{"formula": "cubic Laves phase TiCr2", "case": "substitutional Si impurity at the Ti site (Si(Ti)), 1-in-8 replacement", "xc": "optB88-vdW", "DOS within ~0.4 eV of EF [states/eV per atom]": 0.710}
{"formula": "GaAlP2", "sg": "P21/m", "case": "neutral P on the Ga site (P(Ga)), supercell size: 32 atoms, reference: pure elements", "xc": "HSE", "remark": "doubtful: it includes the strain energy of another functional's geometry", "defect formation energy [eV]": 2.20}
{"formula": "In2AlN3", "sg": "I-4m2", "xc": "HSE", "cell volume per atom [Å³ per atom]": 13.6}
{"formula": "Mg6Se2STe3", "sg": "P31m", "xc": "revTPSS", "cell volume per atom [Å³ per atom]": 29.4}
{"formula": "TiCu3Al2", "sg": "P63/mmc", "case": "substitutional Si impurity at the Al site (Si(Al)), 1-in-12 replacement", "xc": "r²SCAN", "DOS within ~0.4 eV of EF [states/eV per atom]": 0.436}
{"formula": "Ta4CoSi", "sg": "I422", "case": "neutral Ta on the Si site (Ta(Si)), supercell size: 24 atoms, reference: pure elements", "xc": "r2SCAN+SOC", "defect formation energy [eV]": 4.20}
{"formula": "IrRhCuSi", "sg": "F-43m", "case": "neutral Rh on the Si site (Rh(Si)), supercell size: 32 atoms, reference: pure elements", "xc": "r²SCAN", "defect formation energy [eV]": 2.77}
{"formula": "SrNiGa3", "sg": "I4mm", "case": "Si substituting for Ga (6-fold site), 16.7% Si", "xc": "r2SCAN+rVV10", "DOS within ~0.4 eV of EF [states/eV per atom]": 0.435}